DFT results

When stage-1 LiC6 is calculated with rSCAN, the electronic density of states near the Fermi level (within about 0.2 eV) is 0.159 states/eV per atom.
We ran rVV10 on a two-dimensional (2D) nanosheet of trigonal YBr [P-3m1] (thickness 1 layer) and found that its electronic density of states near the Fermi level (within about 0.2 eV) is 1.365 states/eV per atom.
When L10 TiAl is calculated with DFT (r2SCAN), the electronic density of states near the Fermi level (within about 0.2 eV) is 0.795 states/eV per atom and the average band velocity magnitude at EF is 4.096 10⁵ m/s.
We ran DFT (LDA) on the (110) surface of BaSrCa8 [P4/m] (6.2 Å film) (remark: doubtful) and found that its electronic density of states near the Fermi level (within about 0.2 eV) is 0.807 states/eV per atom.
When trigonal Ge3C (11-20) [P3m1] (slab thickness = 3.6 Å) is calculated with DFT (PBE), the electronic density of states near the Fermi level (within about 0.2 eV) is 0.167 states/eV per atom.
We ran DFT (r2SCAN) on the (111) surface of δ-TiH2 [Fm-3m] (10.2 Å film) and found that its electronic density of states near the Fermi level (within about 0.2 eV) is 0.661 states/eV per atom.
We ran DFT (LDA) on cubic ZrN (110) (slab thickness = 11.3 Å) and found that its electronic density of states near the Fermi level (within about 0.2 eV) is 0.405 states/eV per atom.
We ran DFT (r2SCAN) on epsilon-Cu3Sn (100) [Pmmn] (slab thickness = 4.3 Å) and found that its electronic density of states near the Fermi level (within about 0.2 eV) is 0.495 states/eV per atom.
When a slab cut parallel to the (001) plane of CdO (around 12 angstroms thick, outermost cadmium swapped out for iron) is calculated with DFT (PBE), the electronic density of states near the Fermi level (within about 0.2 eV) is 0.824 states/eV per atom, the spin polarization around the Fermi energy is -96.08 % and the largest atomic spin magnetic moment is 3.639 Bohr magnetons.
When monoclinic Rh3Co2Al5 [C2/m] is calculated with DFT (r2SCAN), the electronic density of states near the Fermi level (within about 0.2 eV) is 0.323 states/eV per atom.
We ran DFT (PBEsol) on orthorhombic CoNiSi2 [Pmm2] and found that its electronic density of states near the Fermi level (within about 0.2 eV) is 0.398 states/eV per atom, its average band velocity magnitude at EF is 3.728 10⁵ m/s, its spin polarization around the Fermi energy is -22.13 % and its largest atomic spin magnetic moment is 0.282 Bohr magnetons.
When monoclinic InVSe4 [P2/m] is calculated with DFT (PBEsol), the electronic density of states near the Fermi level (within about 0.2 eV) is 0.552 states/eV per atom, the spin polarization around the Fermi energy is 22.04 % and the largest atomic spin magnetic moment is 0.415 Bohr magnetons.
We ran DFT (PBEsol) on the (100) surface of Pt2Si [I4/mmm] (9.8 Å film) and found that its electronic density of states near the Fermi level (within about 0.2 eV) is 0.420 states/eV per atom.
When tetragonal SrPdCdGa2 (110) [P4/nmm] (slab thickness = 4.4 Å) is calculated with revPBE (remark: doubtful), the electronic density of states near the Fermi level (within about 0.2 eV) is 0.710 states/eV per atom.
When cubic V2HfSi [Fm-3m] is calculated with DFT (PBE) (remark: doubtful), the electronic density of states near the Fermi level (within about 0.2 eV) is 0.923 states/eV per atom and the average band velocity magnitude at EF is 1.948 10⁵ m/s.
When a slab cut parallel to the (010) plane of Sn2GeSi (~8 Å thick, indexed on the ordered crystal's axes, outermost Ge replaced by As) is calculated with DFT (PBEsol) (remark: doubtful), the electronic density of states near the Fermi level (within about 0.2 eV) is 0.509 states/eV per atom.